Calculated properties

[rev-vdW-DF2//r2SCAN+rVV10] SiOCH model surface of methylated a-SiO2 (2.8 Si-CH3/nm², 1.4 OH/nm²), reaction HexSH → C6H13S* + H* (by S-H scission, opening one of the surface's Si-O bonds; HexSH = hexanethiol), slab cell with a surface area of 1.45 nm² (remark: r2SCAN+rVV10 missed its lab check on barriers; one patch of a glass that a learned potential made; the slab may have a lower form): transition-state energy relative to the adsorbed state = 1.75 eV, E_TS − E(separated reactants) = 0.94 eV
[HSE06-D3(BJ)//r2SCAN+rVV10 with a CCSD(T) cluster correction] otherwise H-covered Si(001)-2×1 with rebonded SB steps, reaction Si2H5* + H* → SiH2* + SiH4(g) (elimination from an adsorbed fragment; the group's SiH3 leaves with the other site's H) at two neighbouring rebonded atoms at a step's foot (Si-Si2H5 and Si-H), 4.73 nm² cell (remark: not checked against measurements): energy barrier = 2.91 eV, backward barrier from the adsorbed products = 1.86 eV
[HSE06-D3(BJ)//r2SCAN+rVV10] Si0.5Ge0.5(100)(2×1) with one H per dimer atom, etch step (*Ge)2(*SiH)GeH + H2O(g) → (*Ge)2GeH(OH) + *SiH2 (H2O breaking the Ge-Si dimer bond), A = 1.22 nm² per surface cell (remark: r2SCAN+rVV10 missed its lab check on barriers; one random arrangement of the alloy): intrinsic barrier from the adsorbed state = 1.53 eV, transition-state energy vs. reactants at infinite separation = 1.30 eV, barrier height for the reverse reaction = 1.30 eV, overall activation barrier (maximum energy increase from any state to a subsequent one) = 1.53 eV
[HSE06-D3(BJ)//r2SCAN+rVV10] β-Si3N4(0001) with 6.0 OH/nm² and 6.0 NH/nm², reaction O-H* + Hf(NMe2)4 → O-Hf(NMe2)3* + HNMe2 (Hf(NMe2)4 = tetrakis(dimethylamido)hafnium), slab cell with a surface area of 1.50 nm² (remark: r2SCAN+rVV10 missed its lab check on barriers; a lower path may exist; the slab has a lower form): transition-state energy relative to the adsorbed state = 0.03 eV, E_TS − E(separated reactants) = -1.00 eV